First-principles data

r2SCAN+rVV10 predicts that a Ti atom (bonded to 4 Cl, and to N of the surface) of intact adsorbed TiCl4 on pristine TiN(100) (0.86 nm⁻² coverage) has a d(Ti–Cl) of 2.38 Å, a length of the Ti-N bond to the substrate of 1.95 Å and a vertical offset Δz from the highest non-H atom of the pre-adsorption surface of 2.0 Å.
r2SCAN+rVV10 predicts that a Ti atom (bonded to 2 Cl and 10 C) of gaseous dichlorobis(cyclopentadienyl)titanium (TiCp2Cl2) (isolated molecule) has a d(Ti–Cl) of 2.32 Å, a shortest Ti-C bond distance of 2.37 Å and a longest Ti–C bond length of 2.42 Å.